{"compound": "fluorinated monoclinic HfO2(001), with 7.6 bridging F per nm²", "system": "Hf atom (bonded to 4 Cl, and to O and F of the surface) of intact adsorbed HfCl4, coverage 0.95 per nm²", "method": "r²SCAN on r²SCAN+rVV10 geometries", "remark": "one of several forms of this termination; the surface is metastable, as it has a lower form", "Hf Bader charge (ground state) [e]": 2.45, "net Bader charge of the core-ionized hafnium atom, core-hole charge included [e]": 2.49, "screening electrons gained by the adsorbate with the core hole (Bader count, which overstates charge transfer)": 0.26}